{"compound": "Mg diffusion along the Mo(110)/Ti-terminated TiN(111) coincidence interface", "system": "14:13 coincidence cell, rotation angle 0.8°, TiN strained by 0.2% and -2.7%", "method": "DFT-PBEsol", "remark": "the same calculation in r2SCAN missed its lab check; an idealized interface", "diffusion barrier of the Mg_MoV_Mo pair along [-111] [eV]": 1.59, "diffusion barrier of the Mg_MoV_Mo pair along [1-12] [eV]": 1.59, "Em(Mg_i) along [-111], interstitial or interstitialcy [eV]": 0.68, "Em(Mg_i) along [1-12], interstitial or interstitialcy [eV]": 0.68}